First-principles data

An Os_Mg center in MgO (magnesium oxide) (charge +3, spin 3/2, about Oh symmetry, nucleus: Os with 6 O at 1.96 to 1.97 Å, part of the defect and with the most spin) was studied in hybrid DFT (HSE06) (remark: transition-metal guests' couplings missed their lab check; much of the isotropic part may be the PAW potential's error; the PAW potential made test molecules' isotropic parts too large; the orbital term is left out, and may be large; the isotropic part lacks core polarization; in a test radical the isotropic part was over 25% off the all-electron value), where its ¹⁸⁹Os isotropic hyperfine coupling constant equals -323 MHz.